DFT results

HSE06 run on Mg2CdZnO4 (I-42m, tetragonal), (100)-oriented surface, 11.8 Å thick finished: calculated band-gap energy = 1.0 eV
HSE06 run on K2Zn3O4 (C2/c, monoclinic), neutral O-site vacancy (site 1 of 2), periodic cell with 36 atoms finished: calculated largest Eg near the Fermi energy = 2.693 eV, calculated HOMO-LUMO gap = 2.693 eV
r2SCAN+D3(BJ) run on Rb2LiRhH6 (P-3m1, trigonal), (11-20)-oriented surface, 8.9 Å thick finished: valence band maximum below the vacuum level = 4.5 eV
PBEsol run on Zr4N, (110) slab, ca. 11 Å thick, outermost zirconium exchanged for tin finished: E_vac − EF = 4.7 eV
PBEsol+DMFT run on Co2Ge (P4/nmm, tetragonal), (001)-oriented surface, 5.8 Å thick finished: long-time d-shell moment in the paramagnet (maximum over sites) = 0.992 μB, maximum instantaneous local moment of a d shell = 1.598 μB, quasiparticle mass renormalisation = 2.500
MS-B86bl run on Y5SiSe5 (C2/m), (100) surface, 18.2 Å film finished: E_vac − EF = 3.1 eV
HSE06 run on CaSO4 (P6422), Y substituting for Ca, 1 in 6 (remark: doubtful: it includes the strain energy of another functional's geometry) finished: substitution energy = 2.2 eV
LDA run on W2IrRh (I4/mmm), (100) surface, 9.7 Å film finished: E_vac − EF = 5.0 eV
PBEsol run on Y4RuCu2Zn (R-3m, rhombohedral), (11-20)-oriented surface, 12.2 Å thick finished: E_vac − EF = 3.3 eV
SevenNet-0 (machine-learned potential) run on Ni5SiSe2 (I4/mmm, tetragonal), nanosheet, 1L (remark: doubtful: it includes the strain energy of another functional's geometry) finished: formation energy from the elements = -0.4 eV atom⁻¹
PBEsol run on Ca2AgGa6Sn (P-4m2, tetragonal), neutral Ca-site vacancy, 30-atom supercell, referenced to the pure elements finished: defect formation energy = 2.4 eV
PBEsol run on CaLaAuGe (F-43m, cubic), neutral native Ge interstitial, 32-atom supercell, referenced to the pure elements finished: defect formation energy = 1.5 eV
r2SCAN run on Zr4TaS10 (C2/m, monoclinic) (remark: doubtful: it includes the strain energy of another functional's geometry) finished: formation energy from the elements = -1.7 eV atom⁻¹
HSE06 run on AgAsO3 (R-3, rhombohedral), Cu substitutional on Ag, on 1 of 8 sublattice sites (remark: doubtful: it includes the strain energy of another functional's geometry) finished: substitution energy = -0.2 eV
PET-OMAD-S (machine-learned potential) run on Zr2TaGe2 (P4/mbm) finished: bulk elastic modulus = 140 GPa
rVV10 run on TaSnSe4 (C2/m) finished: softest optical mode frequency at q = 0 (negative if unstable) = -89.19 cm^-1